{"compound": "HCoO2", "space_group": "R-3m", "system": "neutral H vacancy, 64-atom cell", "method": "r2SCAN+rVV10", "remark": "doubtful: the cell's symmetry or starting geometry may have kept it from a lower structure", "largest spin moment on one atom [μB]": 0.158}
{"compound": "trigonal rubidium mercury bismuth bromide RbHgBiBr6", "space_group": "P312, trigonal", "system": "neutral Ar interstitial defect, 27-atom cell, from the pure elements", "method": "SCAN+rVV10", "remark": "doubtful: it includes the strain energy of another functional's geometry", "formation energy [eV]": 0.25}
{"compound": "MgBeSn2As4", "space_group": "I-4", "system": "(100) surface, 8.7 Å film", "method": "r2SCAN+D3(BJ)", "theoretical band gap [eV]": 0.81}
{"compound": "orthorhombic intermetallic Rh4Ni", "space_group": "Immm, orthorhombic", "system": "(001) face, 6.6 Å film", "method": "DFT-HSE06", "remark": "doubtful", "work function [eV]": 4.79}
{"compound": "orthorhombic mercury zinc sulfide Hg2ZnS3", "space_group": "Cmc21, orthorhombic", "method": "rMS-RPBEl", "hole mass (harmonic mean over directions) [m_e]": 0.190}
{"compound": "orthorhombic tantalum nickel phosphide TaNiP", "space_group": "Pnma, orthorhombic", "system": "(100) face, 12.1 Å film", "method": "DFT-HSE06", "work function [eV]": 5.04}
{"compound": "tetragonal cesium silver bromide CsAgBr2", "space_group": "P4/nmm, tetragonal", "method": "GW (G0W0@PBEsol)", "theoretical band gap [eV]": 3.12}
{"compound": "rhombohedral tantalum chromium oxide Ta2Cr2O11", "space_group": "R-3m, rhombohedral", "system": "sheet, 1 layer", "method": "r2SCAN+rVV10", "ionization energy [eV]": 8.71}